First-principles data

A pair made of substitutional B and substitutional N in c-silicon (charge -1, spin 1/2, about C3v symmetry, nucleus: Si with 4 Si at 2.36 Å, 5.59 Å from the atom with the most spin, mean of 3 alike) was studied in HSE (remark: sensitive to the k-mesh), where its N↑ − N↓ in the atom's Voronoi cell equals 0.017 electrons, its l = 0 projected spin population in the atom's PAW sphere equals 0.003 electrons and its local p-channel spin population (PAW-sphere projection) equals 0.005 electrons.